According to DFT (r2SCAN), Al₅Ca₃ [P6₃/mmc] has an electrons per atom (filled shells, Al 3p) of 2.6 and a band centre from the Fermi level (filled shells, Al 3p) of -2.54 eV.
According to DFT (r2SCAN), AgPt₄Eu [F4̄3m] has a colour CIELAB (L*) of 80, a colour CIELAB (a*) of 4, a colour CIELAB (b*) of 4 and a colour CIELAB (C*) of 6.
At the DFT (r2SCAN) level, BiFe₂Zr₅ [I4/mcm] shows an electrons per atom (filled shells, Bi 6p) of 3.7 and a band centre from the Fermi level (filled shells, Bi 6p) of -3.49 eV.
At the r2SCAN+rVV10 level, Sn₂SrBaSe₄ [P2/m] shows an elastic constant (C46) of 16.9 GPa.
According to DFT (r2SCAN), CaHfO₃ (calcium hafnate) [P4mm] has an energy above hull of 131 meV/atom, a cohesive energy of 6.92 eV/atom, a density of 6.40 g/cm³ and a formation energy with spin-orbit coupling of -3.521 eV/atom. In the lab, CaHfO3 (Pnma) shows a formation enthalpy of -3.755 eV/atom (298 K).
At the DFT (r2SCAN) level, Al₅Ta [P6₃22] shows a shear modulus of 73.0 GPa, a Young's modulus of 183 GPa, a Poisson ratio of 0.25, a density of 5.48 g/cm³, a hydrostatic bulk modulus of 122 GPa and a universal anisotropy index of 0.10.
According to DFT (r2SCAN), In₂Au₅Ca [Immm] has a nearest neighbours (Au–In) of 2.70 Å and a nearest neighbours (Ca–Au) of 3.14 Å.
At the DFT (r2SCAN) level, AuCrGeSe3 [Cmcm] shows a volume of 22 Å³ per atom.
According to DFT (r2SCAN), In₃AgCu₂La₃ [P6̄2m] has a nearest neighbours (Ag–In) of 2.89 Å, a nearest neighbours (Cu–In) of 2.91 Å and a nearest neighbours (La–Cu) of 3.15 Å.
According to DFT (r2SCAN), V₂NiSe₄ [C2/m] has a states at the Fermi level per eV per atom of its element (Ni 3d) of 0.099, a states at the Fermi level per eV per atom of its element (V 3d) of 0.15 and a states at the Fermi level per eV per atom of its element (Se 4p) of 0.035.
According to DFT (r2SCAN), Ag₃Mg₂Ca₃ [P6₃/mcm] has an interband ε2 (3 eV) of 4.1 and an interband ε2 (5 eV) of 2.9.
According to r2SCAN+rVV10, La₇C₃I₁₀ [P1̄] has an electrons per atom (filled shells, La 5d) of 2.0, an electrons per atom (filled shells, La 4f) of 0.2, a band centre from the Fermi level (filled shells, La 4f) of -2.89 eV, an electrons per atom (filled shells, C 2p) of 3.0, an electrons per atom (filled shells, I 5p) of 5.2 and a band centre from the Fermi level (filled shells, I 5p) of -4.35 eV.
According to r2SCAN+rVV10, CoGd₂SiI₂ [P3m1] has a field gradient Vzz (Co) of 1.24 ×10²¹ V/m², a field gradient's asymmetry (Co) of 0.00, a quadrupole coupling size (Co) of 12.6 MHz, a highest NQR line (Co) of 2.71 MHz, a field gradient Vzz (Si) of 1.50 ×10²¹ V/m² and a field gradient's asymmetry (Si) of 0.00.
At the r2SCAN+rVV10 level, C19H14N2O3 [P-1] shows an electron mass (at 28° from the normal to the bc plane) of 7.9 m_e, an electron mass (at 12° from [1−10]) of 13 m_e and an electron mass (at 14° from the normal to the ab plane) of 18 m_e.
According to r2SCAN+U, UNaK₂Br₆ [P2₁/c] has a sizes of spin moments (with spin-orbit coupling, U) of 2.68 μB and a net spin moment (with spin-orbit coupling) of 2.90 μB per formula unit.
According to r2SCAN+rVV10, TlNbO₃ (thallium niobate) [R3̄] has a distance to the next valence band of 1.53 eV.